SCAN predicts that KTaO<sub>3</sub> (space group Pm-3m) ((001)-plane biaxial strain: -3.6%, cell clamped out of plane) has an effective mass of electrons of 0.40 m_e. Measurements on unstrained KTaO3 (perovskite, Pm-3m) find an electron mass of 0.8 m_e (density-of-states, Seebeck coefficient).
revTPSS predicts that IrPtAg<sub>2</sub> (space group P4/mmm) has a magnetization M of 0.18 μ_B/atom.
SevenNet-0 (machine-learned potential) predicts that RbO<sub>3</sub>I (space group R3m) has an arithmetic mean of the Voigt and Reuss shear moduli of 12.25 GPa, a Young's modulus (Voigt–Reuss–Hill average) of 30.39 GPa, an elastic constant C<sub>11</sub> of 41.34 GPa, an elastic constant C<sub>12</sub> of 13.66 GPa, an elastic constant C<sub>13</sub> of 10.72 GPa and an elastic constant C<sub>33</sub> of 27.37 GPa.
DFT (PBE) gives fluorite-type LaH<sub>2</sub> (space group Fm-3m) a lowest zone-centre optic mode frequency (negative when imaginary) of 791.3 cm-1.